Calculated properties

Fe2Co (P4/mmm, no. 123); DFT-r2SCAN; lightness (L*) 78; colour parameter a* 0.00; b* value 1; C* (CIELAB color) 1
Nb4MoGe3 (I4/mcm, no. 140); DFT-r2SCAN; lightness (L*) 79; colour parameter a* 2; b* value 2; C* (CIELAB color) 3
La2Ni5Si4 (Fmmm, no. 69); DFT-r2SCAN; lightness (L*) 72; colour parameter a* -1; b* value 2; C* (CIELAB color) 3
Ca3Ga2Si2 (Immm, no. 71); DFT-r2SCAN; lightness (L*) 71; colour parameter a* -1; b* value -2; C* (CIELAB color) 2
hexagonal Sb2Te (P-3m1); r2SCAN+rVV10; lightness (L*) 88; colour parameter a* 1; b* value -3; C* (CIELAB color) 3
Cu2P (Fm-3m, no. 225); DFT-r2SCAN; lightness (L*) 69; colour parameter a* 52; b* value 36; C* (CIELAB color) 63
CaPtInSn (Amm2, no. 38); DFT-r2SCAN; lightness (L*) 77; colour parameter a* 1; b* value 0.00; C* (CIELAB color) 1
LaIr (Pnma, no. 62); DFT-r2SCAN; lightness (L*) 82; colour parameter a* 1; b* value 1; C* (CIELAB color) 1
Sc2AgAl2 (C2/m, no. 12); DFT-r2SCAN; lightness (L*) 76; colour parameter a* 2; b* value 8; C* (CIELAB color) 8
CsCl-type LiAg; DFT-r2SCAN; lightness (L*) 96; colour parameter a* -1; b* value 2; C* (CIELAB color) 2
Ti3SiC (Cmcm, no. 63); DFT-r2SCAN; lightness (L*) 74; colour parameter a* 0.00; b* value -1; C* (CIELAB color) 1
CaLa4Y3Se8 (R-3m, no. 166); r2SCAN+rVV10; lightness (L*) 61; colour parameter a* 0.00; b* value 35; C* (CIELAB color) 35
PtRh5Se8 (F-43m, no. 216); DFT-r2SCAN; lightness (L*) 75; colour parameter a* -2; b* value 3; C* (CIELAB color) 3
AgGa5Al6 (C2/m); DFT-r2SCAN; lightness (L*) 96; colour parameter a* 0.00; b* value 0.00; C* (CIELAB color) 0.00
V3C (Pmmn, no. 59); DFT-r2SCAN; lightness (L*) 80; colour parameter a* 0.00; b* value 2; C* (CIELAB color) 2
V5Ru6Pt (Immm, no. 71); DFT-r2SCAN; lightness (L*) 84; colour parameter a* 1; b* value -2; C* (CIELAB color) 2
BaSrCa2Au4 (R-3m, no. 166); DFT-r2SCAN; lightness (L*) 74; colour parameter a* 12; b* value 21; C* (CIELAB color) 24
YZr3 (P63/mmc, no. 194); DFT-r2SCAN; lightness (L*) 82; colour parameter a* 1; b* value 1; C* (CIELAB color) 1
Zr3Cu (P4/mmm, no. 123); DFT-r2SCAN; lightness (L*) 82; colour parameter a* 2; b* value 5; C* (CIELAB color) 5
Ca2CuIrN2 (Pmmm, no. 47); DFT-r2SCAN; lightness (L*) 69; colour parameter a* 4; b* value 5; C* (CIELAB color) 7
Mn3Al5 (I4/mmm, no. 139); DFT-r2SCAN; lightness (L*) 80; colour parameter a* -1; b* value 3; C* (CIELAB color) 3
TaMoC (C2/m); DFT-r2SCAN; lightness (L*) 77; colour parameter a* 1; b* value 4; C* (CIELAB color) 4
ZrCu4Ag (F-43m, no. 216); DFT-r2SCAN; lightness (L*) 81; colour parameter a* 2; b* value 6; C* (CIELAB color) 6
Y2Pt3CuAl4 (P-4m2, no. 115); DFT-r2SCAN; lightness (L*) 83; colour parameter a* 0.00; b* value 11; C* (CIELAB color) 11
YNiO3 (R-3c); r2SCAN+U; lightness (L*) 49; colour parameter a* -1; b* value 11; C* (CIELAB color) 11
Nb3ZnN (Cmcm, no. 63); DFT-r2SCAN; lightness (L*) 79; colour parameter a* 1; b* value 2; C* (CIELAB color) 2
Zr2TlC MAX phase; DFT-r2SCAN; lightness (L*) 77; colour parameter a* -2; b* value 5; C* (CIELAB color) 5
Sc3CuAu2Zn3 (P-62m); DFT-r2SCAN; lightness (L*) 81; colour parameter a* -1; b* value 7; C* (CIELAB color) 7
Pt3Sn4 (C2/m, no. 12); DFT-r2SCAN; lightness (L*) 80; colour parameter a* 1; b* value 0.00; C* (CIELAB color) 1
Ca2RuGa (R3m, no. 160); r2SCAN+rVV10; lightness (L*) 81; colour parameter a* -2; b* value 0.00; C* (CIELAB color) 2
Ba2Ga3Sn (Fmmm, no. 69); DFT-r2SCAN; lightness (L*) 71; colour parameter a* 9; b* value -1; C* (CIELAB color) 9
CaNi2AsP (I4mm); DFT-r2SCAN; lightness (L*) 74; colour parameter a* -5; b* value 2; C* (CIELAB color) 6